{"formula": "Th2N2Se", "sg": "P-3m1", "case": "(11-20) surface, 8.0 Å film", "xc": "PBEsol", "valence band maximum below the vacuum level [eV]": 3.94}